First-principles data

Calculations on wollastonite-1A (CaSiO3) with r²SCAN yield an electron density of states mass of 0.50 m_e, an effective density of conduction states at 300 K of 8.9e+18 per cm³, a distance to the next conduction band of 1.47 eV, a hole mass of 11 m_e, a hole density of states mass of 9.3 m_e and an effective density of valence states at 300 K of 7.1e+20 per cm³.
With r2SCAN+rVV10, we obtain for MnBi2Se4 in #12 a net magnetic moment of 0.00 μB/atom.